DFT results

According to r2SCAN, Y3FeAl3Sn2 (P-62m) has a near-Fermi-level density of states (DOS, window half-width ≈ 0.4 eV) of 0.440 states/eV per atom.

According to PBEsol, the Cu2Ag7 (100) surface (P-1) (9.3 Å thick) has a surface energy per unit area of 1.3 J/m².

At the GAM level, the Pd3Co (11-20) surface (R-3m) (4.0 Å thick) shows a net magnetic moment μ of 0.8 μ_B/atom.

According to PBEsol, the Mn2Ca2P2N (010) surface (C2/m) (5.5 Å thick) has a surface energy per unit area of 1.7 J/m².

According to r2SCAN, Cu substituting for Pd in MgPdNiIn (F-43m) (12.5% Cu) has a near-Fermi-level density of states (DOS, window half-width ≈ 0.4 eV) of 0.477 states/eV per atom.

According to r2SCAN+rVV10, the GaNi2La2 (100) surface (P4/mbm) (7.2 Å thick) has a near-Fermi-level density of states (DOS, window half-width ≈ 0.2 eV) of 0.658 states/eV per atom.

According to r2SCAN, Ag substituting for Al in delafossite CuAlO2 (R-3m) (1 in 16) has a net spin magnetization integrated over the cell of 2 Bohr magnetons and a largest atomic spin magnetic moment of 0.604 Bohr magnetons.

At the r2SCAN level, the point defect Nb(Sn) in SnTi3 (Pm-3m) (site fraction 1/8) shows a cell length a of 4.150 Å, an average distance from the dopant site to its 12 nearest neighbors of 2.876 Å and an atomic volume change ΔΩ/Ω0 of -0.354 %.

According to r2SCAN, PbSrBaF6 (Imm2) has a theoretical density of 5.689 g/cm3, a nearest-neighbor distance averaged over all atoms of 2.538 Å, a cell length a of 4.226 Å, a lattice parameter b of 5.975 Å, a c-axis lattice parameter of 12.63 Å and a mean bond length at the Ba site for 8-fold coordination of 2.648 Å.

According to HSE06, the MgBaS2 (100) surface (Pnma) (10.7 Å thick) has a theoretical smallest valence-to-conduction band gap at the same k-point of 2.506 eV.

According to TM, the La3P2S (11-20) surface (P-3m1) (4.2 Å thick) has a near-Fermi-level density of states (DOS, window half-width ≈ 0.2 eV) of 0.418 states/eV per atom.

According to r2SCAN+SOC, the point defect Cu(Hf) in Hf2Si (I4/mcm) (6.25% Cu doping) has a near-Fermi-level density of states (DOS, window half-width ≈ 0.4 eV) of 0.544 states/eV per atom.

According to optB86b-vdW, the (100) surface of AgBGeO4 (I-4) (4.9 Å film) has an IP of 5.6 eV.

According to PBEsol, the PbAgSm (10-10) surface (P63mc) (8.5 Å thick) (remark: doubtful) has a near-Fermi-level density of states (DOS, window half-width ≈ 0.2 eV) of 3.865 states/eV per atom.

At the PBEsol level, AlZn3Pt4La2 (P-4m2) shows a near-Fermi-level density of states (DOS, window half-width ≈ 0.4 eV) of 0.548 states/eV per atom.

At the r2SCAN level, the inverse Heusler CoFe2Si (110) surface (F-43m) (7.8 Å thick) (remark: doubtful) shows a near-Fermi-level density of states (DOS, window half-width ≈ 0.2 eV) of 0.525 states/eV per atom and a spin polarization near the Fermi level of -38.52 %.

At the r2SCAN level, the point defect Zn(In) in GaIn2AsSb2 (I-4m2) (site fraction 1/10) shows a cell length a of 4.387 Å, a c-axis lattice parameter of 18.83 Å, an average distance from the dopant site to its 4 nearest neighbors of 2.566 Å and an atomic volume change ΔΩ/Ω0 of -2.176 %.

At the PBEsol level, the point defect Sb(S) in Al2Cu2STe3 (C2) (site fraction 1/4) shows a ΔE_sub of 2.1 eV.

At the r2SCAN level, the point defect Al(Ga) in GaSc3O6 (Cmc21) (site fraction 1/4) shows a cell length a of 8.281 Å, a lattice parameter b of 10.41 Å, a c-axis lattice parameter of 5.104 Å, an average distance from the dopant site to its 4 nearest neighbors of 1.767 Å and an atomic volume change ΔΩ/Ω0 of -0.369 %.

At the r2SCAN level, MoZrO4 (Cmmm) shows a cell length a of 6.710 Å, a lattice parameter b of 6.742 Å, a c-axis lattice parameter of 3.229 Å, a theoretical density of 5.711 g/cm3, a nearest-neighbor distance averaged over all atoms of 2.040 Å and a separation of the closest pair of atoms of 2.018 Å.

According to PBEsol, the InIr2Ti (110) surface (P4/mmm) (6.3 Å thick) has an E_vac − EF of 4.6 eV.

According to GAM, the Mo2VTi2 (0001) surface (R-3m) (18.0 Å thick) has an E_vac − EF of 3.3 eV.

According to HSE12, the In2Pt4YCa (11-20) surface (P-6m2) (11.3 Å thick) (remark: doubtful: it includes the strain energy of another functional's geometry) has a surface energy per unit area of 1.2 J/m².

At the HSE06 level, a slab cut parallel to the (11-20) plane of Zr4GeC2As (~8 Å thick, outermost Zr replaced by Ti) shows a near-Fermi-level density of states (DOS, window half-width ≈ 0.2 eV) of 0.242 states/eV per atom, a spin polarization near the Fermi level of 13.35 % and a largest atomic spin magnetic moment of 0.366 Bohr magnetons.

At the PET-MAD-S 1.6 (machine-learned potential) level, the point defect Al(Ge) in CuAuSrGe2 (I-4m2) (site fraction 1/10) shows a ΔE_sub of 0.0 eV.

At the r2SCAN level, ZnRh4Ge2 (P4/mmm) shows a cell length a of 4.142 Å and a c-axis lattice parameter of 5.834 Å.

At the vdW-DF2 level, a slab cut parallel to the (100) plane of IrHf2Si2 (~8 Å thick, indexed on the ordered crystal's axes) shows an E_vac − EF of 4.7 eV.

At the HSE03 level, the (001) surface of ZrMoSi (Pnma) (16.3 Å film) shows a theoretical bandgap of 0.0 eV.

At the revM06 level, a neutral Ge-on-Si antisite (site 1 of 4) in Ge2Si (Cm) (72-atom cell) shows a theoretical largest eigenvalue gap in the neighborhood of the Fermi level of 2.070 eV and a theoretical energy of the lowest unoccupied state relative to the highest occupied state of 2.070 eV.

At the HSE06 level, the (11-20) surface of CsLaSTe (R3m) (4.5 Å film) shows a nearest-neighbor distance averaged over all atoms of 3.016 Å, a vertical distance between the film's topmost and bottommost nuclei of 2.964 Å and a separation of the closest pair of atoms of 2.687 Å.

At the HSE06 level, Sr3Na3AsSb2 (P-62m) shows an enthalpy of formation of -1.0 eV per atom.

At the MACE-MPA-0 (machine-learned potential) level, Zn4Pt2Ba (P42/mnm) shows a bulk modulus B0 of 74 GPa.